DFT results

| compound | space group | system | method | remark | result |
|---|---|---|---|---|---|
| barium magnesium hydride (BaMgH4) | Cmcm | - | DFT (r2SCAN) | has imaginary modes | electronic dielectric constant 4.14; refractive index n 2.03; linear birefringence 0.054; reflectance R (hν < Eg) 0.116; αel 9.88 Å³ per formula unit; frequency of the highest polar LO mode 1488 cm⁻¹ |
| Ba4MgSi2N6 | Fddd | absolute temperature 600 K | DFT (r2SCAN) | - | median mean free path Λ of thermal energy carriers 3.0 nm; median speed of heat-carrying phonons 2.7 km s⁻¹; median lifetime of heat-carrying phonons 1.2 ps |
| Ti5Si3C | P6_3/mcm | - | DFT (r2SCAN) | - | plasma energy ħω_p along a 2.6 eV; Drude plasma energy ħω_p in the c direction 4.0 eV |
| BaTe2O6 | Cmcm | - | DFT (r2SCAN) | - | vibrational contribution to the free energy at 50 K 63 meV atom⁻¹; vibrational contribution to the free energy at 100 K 60 meV atom⁻¹; vibrational contribution to the free energy at 200 K 48 meV atom⁻¹; vibrational contribution to the free energy at 298 K 28 meV atom⁻¹; vibrational contribution to the free energy at 600 K -69 meV atom⁻¹; vibrational contribution to the free energy at 1000 K -254 meV atom⁻¹ |
| lanthanum silver bismuth sulfide (LaAg2BiS4) | P2/m | CB electrons | r²SCAN + spin-orbit coupling | The undoped crystal's own electrons and holes change the coefficient by 10 μV/K or more up to 10¹⁹ per cm³ at 900 K, and the second set's often at heavier doping and lower temperature too. Those values hang on the gap, and on giving electrons and holes the same relaxation time. r2SCAN usually makes a gap too narrow. HSE06 gives these bands a gap of 1.05 eV | maximum power factor per unit relaxation time (PF/τ) for Seebeck magnitudes ≥ 100 μV/K at 300 K 8.4 ×10¹⁰ W/(m K² s) |
| CuHg2BS4 | I-4 | CB electrons | r²SCAN + spin-orbit coupling | The undoped crystal's own electrons and holes change the coefficient by 10 μV/K or more up to 10¹⁸ per cm³ at 600 K and up to 10¹⁹ at 900 K, and the second set's often at heavier doping and lower temperature too. Those values hang on the gap, and on giving electrons and holes the same relaxation time. r2SCAN usually makes a gap too narrow. HSE06 gives these bands a gap of 1.27 eV | Seebeck coefficient at 900 K and a carrier concentration of 1e+18 cm⁻³ -208 μV/K; Seebeck coefficient at 900 K and a carrier concentration of 1e+19 cm⁻³ -214 μV/K; Seebeck coefficient at 900 K and a carrier concentration of 1e+20 cm⁻³ -139 μV/K |
| AuBe5-type HfNi5 | - | - | DFT (r2SCAN) | - | average linear coefficient of thermal expansion (CTE) at 1000 K 11.1 10⁻⁶/K; average linear coefficient of thermal expansion (CTE) at 1300 K 11.1 10⁻⁶/K |
| magnesium sulfide (MgS) | P6_3mc | CB electrons | r²SCAN + spin-orbit coupling | - | Seebeck coefficient at 600 K and a carrier concentration of 1e+18 cm⁻³ -422 μV/K; Seebeck coefficient at 600 K and a carrier concentration of 1e+19 cm⁻³ -232 μV/K; Seebeck coefficient at 600 K and a carrier concentration of 1e+20 cm⁻³ -89 μV/K |
| zirconium silicide (Zr2Si) | I4/mcm | - | DFT (r2SCAN) | - | plasma energy ħω_p along a 2.8 eV; Drude plasma energy ħω_p in the c direction 4.7 eV |
| Cu2ZnSiS4 | Pc | - | DFT (r2SCAN) | signs depend on the cell's orientation | ionic contribution to the electro-optic coefficient r11 0.79 pm/V; ionic contribution to the electro-optic coefficient r23 0.06 pm/V; ionic contribution to the electro-optic coefficient r42 -0.12 pm/V; ionic contribution to the electro-optic coefficient r13 0.01 pm/V; ionic contribution to the electro-optic coefficient r51 0.06 pm/V; ionic contribution to the electro-optic coefficient r21 -0.52 pm/V |
| InAlN2 | I-42d | - | DFT (r2SCAN) | - | n (E ⊥ c) 2.378; index of refraction for c-polarized light 2.346 |
| BaFeSi4O10 | P2_12_12 | - | r²SCAN+U and HSE06 | - | elastic modulus c44 29.8 GPa; elastic modulus c55 14.6 GPa; elastic modulus c66 52.3 GPa |
| cadmium sulfide (CdS) | P6_3mc | absolute temperature 300 K | r²SCAN+rVV10 | - | cutoff frequency for 50% of the phonon heat transport 34 cm⁻¹; cutoff frequency for 90% of the phonon heat transport 71 cm⁻¹ |
| lanthanum rhodium oxide (LaRhO3) | Pnma | - | DFT (r2SCAN) | - | Raman shift of the strongest line 373 cm⁻¹; percent area of the most intense Raman band 20; Raman scattering efficiency S of the strongest mode 1800 ×10⁻⁹ per cm per sr; spectrally integrated Raman efficiency (all bands) 9000 ×10⁻⁹ per cm per sr; average electronic dielectric constant 9.74 |
| BaCaCoN2 | C2/m | - | DFT (r2SCAN) | - | first moment of the normalized barium partial phonon density of states 98 cm⁻¹; first moment of the normalized calcium partial phonon density of states 206 cm⁻¹; first moment of the normalized cobalt partial phonon density of states 215 cm⁻¹; first moment of the normalized nitrogen partial phonon density of states 396 cm⁻¹ |
| Ba3Sc2O6 | I4/mmm | - | DFT (r2SCAN) | - | calculated bandgap 2.41 eV |